Computed values

Formula & Space group & Case & Method & Remark & Result \\
\hline
OH-terminated monoclinic ZrO$_2$($\bar{1}$11) (4.5 bridging OH nm⁻²) & - & band of the symmetric Si-C stretch of CH3 bonded to Si (one mode per cell) at the reacting site after the step O-H* + SiMe3(NMe2) → O-SiMe3* + HNMe2, 1.3 nm² cell & r2SCAN+rVV10 & not checked against measurements; the product may have lower forms & infrared intensity (per cell, field normal to the surface) 0.2 km/mol \\
F-terminated α-quartz SiO$_2$(0001) (9.7 F/nm²) & - & etch step (*O)SiF3 + FNO(g) → *ONO + SiF4(g) (FNO breaking the last Si-O back bond; once the site has reacted with 1 HF), 1.44 nm² cell & RPBE//r2SCAN+rVV10 & not checked against measurements & adsorption energy before reaction (negative if bound) 0.09 eV; reaction energy (from the separated reactants to the separated products) -0.55 eV; reaction energy (from the separated reactants to the adsorbed products, before desorption) 0.10 eV; desorption energy of the gaseous product -0.65 eV \\
θ-Al2O3 & C2/m & vacancy of Al, charge -2, spin 1/2, on the Al site with 4 O at a mean 1.77 Å, about Cs symmetry, nucleus: Al with 6 O at 1.85 to 2.02 Å, 1.9 Å from the atom with the most spin, mean of 2 alike & HSE & the isotropic part lacks core polarization & isotropic ²⁷Al hyperfine coupling a -24.3 MHz; axial ²⁷Al hyperfine coupling b (A∥ = a + 2b) 1.19 MHz \\
gas-phase dissociative ionization e⁻ + BMe(NEtMe) → BMe⁺ + NEtMe + 2 e⁻ & - & - & B2GP-PLYP-D3(BJ)//ωB97X-D3(BJ) & not checked against measurements & thermochemical threshold energy at 0 K 12.80 eV \\
a-Si$_3$N$_4$ with 4.3 NH$_2$/nm² and 4.3 NH/nm² & - & reaction N-H* + hexyne → N-(hexyne·H)* (hexyne = 3-hexyne), 1.16 nm² cell, gas at 10 Pa & transition-state theory on rev-vdW-DF2//r2SCAN+rVV10 & this method missed its lab check on sticking probabilities; its edge-sharing tetrahedra may be unusually reactive; one patch of a glass that a learned potential made; the slab has a lower form & log10 of the net rate per site in s⁻¹, ignoring competing reactions (150 °C) -15.4; log10 of the net rate per site in s⁻¹, ignoring competing reactions (250 °C) -12.8; log10 of the net rate per site in s⁻¹, ignoring competing reactions (350 °C) -11.0; log10 of the net rate per site in s⁻¹, ignoring competing reactions (450 °C) -9.7 \\
SiF$_4$ adsorbed on the clean C54 TiSi$_2$(001) surface & - & coverage 0.64 per nm², intact & rev-vdW-DF2 & the thin slab distorts; the surface is metastable, as it has a lower form; a bond of the surface opens & shortest bond from adsorbate F to surface Ti 2.02 Å \\
Al substituting for Ru at the Σ5 (310)[001] symmetric tilt grain boundary in CsCl-type RuAl & - & 1.18 solute atoms per nm² & r²SCAN & - & shortest Al-Ru distance 2.43 Å; shortest Al-Al distance 2.48 Å; expansion normal to the boundary, relative to the clean one 0.02 Å \\
gaseous GaCl3(AsH3) & - & name: (arsine)trichlorogallium & ωB97M-V//ωB97X-D3(BJ) & not checked against measurements; DFT may falsely share the charge between the ion's pieces & adiabatic ionization energy (the cation is in loosely held pieces) 9.60 eV \\
HfO$_2$ (Pca2₁) doped with Si at 6.25% of the cation sublattice & - & stress-free, one quasi-random Hf30Si2O64 cell, uniform polarization reversal through the tetragonal structure & r2SCAN+rVV10 & the tetragonal structure is distorted & mean travel of the anions relative to the cations 0.456 Å; effective charge of an anion over its travel -1.92 e \\
amorphous In-Zn oxide (In:Zn = 1:3) & - & O atom (bonded to 3 In and 1 Zn; 3.86 Å from the defect) at an O vacancy holding two H (charge 0; as two H on metals; the missing O was bonded to 3 In and 1 Zn; nearest metals In at 2.1 Å, Zn at 2.1 Å, In at 2.2 Å, In at 2.6 Å and Zn at 2.9 Å) & r²SCAN & such values missed their lab check; a learned potential made the glass & quadrupole coupling C_Q of ¹⁷O -4.04 MHz; field-gradient asymmetry η 0.75 \\
am-InGaZnO$_4$ & - & In atom (neighbours O at 2.04, 2.13, 2.19, 2.20 and 2.24 Å; nearest metal Ga at 3.13 Å; 2.39 Å from the defect) at an O vacancy (charge +1; the missing O was bonded to 1 In, 1 Ga and 2 Zn; nearest metals Ga at 1.9 Å, Zn at 2.3 Å, In at 2.4 Å, Zn at 2.4 Å and In at 3.6 Å) & LAK on r2SCAN geometries & a learned potential made the glass; it may ionize in a larger cell; this form is never the stable one in HSE06 & net s spin on the atom (in its PAW sphere) 0.004 electrons; net p spin on the atom (in its PAW sphere) 0.001 electrons; net d spin on the atom (in its PAW sphere) 0.003 electrons \\
Cl⁻ + ZrClBr⁺ ion-pair channel of gas-phase ZrCl$_2$Br under electron impact & - & - & B2GP-PLYP-D3(BJ)//ωB97X-D3(BJ) & not checked against measurements & thermochemical threshold energy at 0 K 8.94 eV \\
amorphous In-Ga-O with In:Ga = 1:5 & - & O atom (bonded to 3 Ga; 3.43 Å from the defect) at an O vacancy holding two H (charge 0; as two H on metals; the missing O was bonded to 1 In and 3 Ga; nearest metals Ga at 2.1 Å, Ga at 2.1 Å, In at 2.3 Å, Ga at 2.8 Å and In at 3.5 Å) & HSE06 on r2SCAN geometries & such values missed their lab check; a learned potential made the glass & quadrupole coupling C_Q of ¹⁷O 4.59 MHz \\
splitting of adsorbed Ta(CH$_3$)$_2$(NH$_2$)Cl$_2$ into adsorbed Ta(CH$_3$)$_2$(NH)Cl$_2$ and one hydrogen adatom on the nitrogen-terminated (10$\bar{1}$1) plane of epsilon-phase TaN & - & - & r2SCAN+rVV10//rev-vdW-DF2 & the same calculation in rev-vdW-DF2 missed its lab check; a reactant or product has no intact minimum & activation barrier from the adsorbed reactant 1.24 eV \\
N dangling bond (backed by two Si and one Al) near the interface of Si$_3$N$_4$ on the polar faces of Al$_{0.25}$Ga$_{0.75}$N & - & 1.2 Å into the amorphous Si3N4 from interface 1, the metal face, (0001), of Al0.25Ga0.75N against Si3N4, total charge 0, reaction: N• + H2 → N-H + H & r2SCAN + harmonic transition-state theory & one path at one site in one model; the released atom ends up bonded, not free; an end point may not be fully relaxed; only H's modes are counted, with one too many at the saddle; no tunnelling; not checked against measurements & kinetic isotope effect on the reverse rate, hydrogen over deuterium (at 125 °C) 1.7; kinetic isotope effect on the reverse rate, hydrogen over deuterium (at 400 °C) 1.2 \\
amorphous In-Zn-O with In:Zn = 2:1 & - & O vacancy (charge +1; the missing O was bonded to 3 In; nearest metals In at 1.8 Å, In at 2.3 Å, In at 3.4 Å, In at 3.6 Å and In at 3.7 Å) & HSE & not checked against measurements; a learned potential made the glass; it may ionize in a larger cell & energy relative to the mean of the two neighbouring charge states (positive if this form is never stable) 0.21 eV \\
the reaction BHOC(CF3)(CHC(CF3)(O))* → BOC(CF3)(CHC(CF3)(O))* + H* on Rh(211) & - & - & rev-vdW-DF2 & this method missed its lab check & activation barrier from the adsorbed reactant 0.10 eV \\
O at an interstitial site in amorphous In-Ga-Zn oxide (In:Ga:Zn = 5:1:6 at. ratio) & - & at a site where it rests at charge 0 as a peroxide ion, with O bonded to In at 2.17 Å, Zn at 2.21 Å, In at 2.55 Å, and O bonded to In at 2.13 Å, In at 2.38 Å, In at 2.41 Å, Fermi level at the conduction band minimum, against ½O2 & DD-PBE0 & a learned potential made the glass; not checked against measurements, and a related check on crystals missed; a single hole may be bound too weakly; one site in one model & formation energy (charge -1) 0.10 eV \\
single Mn atom on unsupported 1H-phase WSe$_2$ monolayer with a W vacancy and three of the Se atoms bonded to it also missing, cut from the upper face & - & - & rev-vdW-DF2 on r2SCAN+rVV10 geometries & the same calculation in r2SCAN+rVV10 missed its lab check & binding energy (at its deepest site, against the free atom, positive if bound) 4.34 eV; energy relative to the free atom (at the transition state for passing through) -4.20 eV; energy relative to an adatom on the pristine sheet (at its deepest site) -3.98 eV; energy relative to an adatom on the pristine sheet (at the transition state for passing through) -3.83 eV \\
wurtzite aluminum nitride & P6$_3$mc, hexagonal & Re dopant on an Al site & r²SCAN & the spin is unsure & unpaired electrons (charge -2) 0.0; local moment on the Re atom (charge +3, in its PAW sphere) 0.74 μB; local moment on the Re atom (charge +2, in its PAW sphere) 1.52 μB; local moment on the Re atom (charge +1, in its PAW sphere) 0.80 μB; local moment on the Re atom (charge -1, in its PAW sphere) 3.40 μB \\
a 6-atom Mo cluster on monolayer MoTe2 & - & unreacted with the surface & HSE06+D3(BJ)//r2SCAN+rVV10 & the same calculation in r2SCAN+rVV10 missed its lab check; rests on an intact structure that is metastable against reacting with the surface; the program warned about an electronic state & energy of the heaped or upright form less the flat-lying form -1.31 eV \\
magnesium–ruthenium neutral-atom pair in isolation & - & lowest electronic state found, relative to the separate atoms & scalar-relativistic LDA & not checked against measurements & interaction energy (0.2 Å apart) 9720.8 eV; interaction energy (0.25 Å apart) 5963.4 eV; interaction energy (0.3 Å apart) 3887.9 eV; interaction energy (0.35 Å apart) 2679.3 eV; interaction energy (0.4 Å apart) 1925.5 eV; interaction energy (0.45 Å apart) 1400.8 eV \\
SiO$_2$/Si(001) & - & added O atom (bonded to 1 H at 1.05 Å and 1 Si at 1.57 Å with an angle of 119°; 2.8 Å into the amorphous SiO2 from the interface) at a Si dangling bond (backed by three O) with added O (charge -1; 3.0 Å into the amorphous SiO2 from the interface) in a stack & HSE06 ΔSCF & atoms' shifts narrowly missed their lab check; one small model of the interface; a bond of the stack has broken & core-level O 1s binding-energy shift (relative to the mean line inside the amorphous SiO2 without the defect) -2.50 eV \\
In–As bond oxidation in InCl$_2$(H$_2$O)-AsH$_2$ (InAs cluster model) by aqueous H$_2$O$_2$ & - & 3 further explicit waters, etchant at 1 mol/L, multistep oxidation & PBE0-D3(BJ)/SMD//B3LYP-D4 & this method missed its lab check; B3LYP-D4 and ωB97M-V disagree, so the saddle may be misplaced; the metal has fewer neighbors than in many solids, so may react far more easily than its film; the metal may hold too few waters; ωB97M-V's barriers on metals are below measured ones & Gibbs energy barrier at 25 °C (largest rise from the reactants or any minimum reached first) 87.3 kJ/mol; log10 of the Eyring rate per bond in s⁻¹ (25 °C, 1 mol/L of etchant) -2.5 \\
Si_2O≡Si dangling bond near the Si(001)/HfSiO$_4$ interface & - & 0.6 Å into the Si from interface 2, the lower (001) face of Si against HfSiO4, total charge 0, reaction: Si• + HF → Si-F + H & r2SCAN+rVV10 & one path at one site in one model; the released atom ends up bonded, not free; not checked against measurements & reaction energy (final less initial state) -0.68 eV \\
H/Si(001)-(2×1), H-covered everywhere but the reaction site & - & reaction Si2H6(g) → SiH3* + SiH3* (dissociative adsorption) at the two atoms of one dimer (bare Si and bare Si), 2.36 nm² cell & transition-state theory on HSE06-D3(BJ)//r2SCAN+rVV10 with a ωB97M-V cluster correction & r2SCAN+rVV10 missed its lab check on barriers & log10 of the rate of crossing the barrier in s⁻¹ (from the gas at 1 Torr, per free site, 400 °C) 0.5; log10 of the rate of crossing the barrier in s⁻¹ (from the gas at 1 Torr, per free site, 600 °C) 1.0; log10 of the rate of crossing the barrier in s⁻¹ (from the gas at 1 Torr, per free site, 800 °C) 1.3; log10 of the rate of crossing the barrier in s⁻¹ (from the gas at 1 Torr, per free site, 1000 °C) 1.6; log10 of the rate constant of crossing the barrier in s⁻¹ (from the adsorbed state, 400 °C) 7.6; log10 of the rate constant of crossing the barrier in s⁻¹ (from the adsorbed state, 600 °C) 8.8 \\
zincblende indium arsenide & - & Te dopant on an As site & HSE & a further charge may be stable; this method missed its lab check & highest stable charge 1 e; lowest stable charge 0.00 e \\
F⁻ + SF$_4$⁺ ion-pair channel of gas-phase SF$_5$ under electron impact & - & - & CCSD(T)//ωB97X-D3(BJ) & not checked against measurements & thermochemical threshold energy at 0 K 10.04 eV \\
amorphous H$_{12}$Si$_{108}$ (a-Si:H, 10 at.% H) & - & reaction Si-Si + H2 → Si-H + H-Si of one molecule with one Si-Si bond, at one 2.43 Å bond picked for a low product, with the attacked Si bonded to 4 Si, and the leaving Si to 4 Si at angles of 62°, 91° and 119° to the bond & r2SCAN+rVV10 & this method missed its lab check on reaction energies; a learned potential made the glass; some cells of the glass have a lower form & free energy of reaction (each gas at 1 bar, 25 °C) -0.84 eV; free energy of reaction (each gas at 1 bar, 400 °C) -0.34 eV; free energy of reaction (each gas at 1 bar, 900 °C) 0.32 eV \\
amorphous SiO2 with one OH group to six Si (modelled as Si36O75H6) & - & reaction Si-O + H2O → Si-OH + H-O of one molecule with one Si-O bond, at one 1.63 Å bond picked for a low transition state, with the attacked Si bonded to 4 O, and the leaving O to 2 Si at an angle of 138° to the bond, at the transition state & r2SCAN+rVV10 & the glass is a bond-switching model & Bader charge of the attacked Si 3.27 e; Bader charge of the leaving O -1.56 e; Bader charge of the molecule's O -1.38 e; Bader charge of the transferred H 0.66 e \\
surface reaction cyclo[C(C(C)(CH))CHCHC(CH$_2$)CHCH](a) → cyclo[C(C(C)$_2$)CHCHC(CH$_2$)CHCH](a) + H(a) on the Ru(0001) facet & - & - & optB88-vdW//rev-vdW-DF2 & not checked against measurements & reaction energy (each species adsorbed separately) -0.05 eV \\
amorphous In-Ga-O with In:Ga = 3:1 & - & In atom (bonded to 6 O; 2.93 Å from the defect) at interstitial H (charge +1; as a hydroxyl; nearest metals In at 2.4 Å, Ga at 2.6 Å, In at 2.7 Å, In at 2.9 Å and Ga at 3.2 Å) & LAK on r2SCAN geometries & such values missed their lab check, which had only other elements; a learned potential made the glass & quadrupole coupling C_Q of ¹¹⁵In 276 MHz \\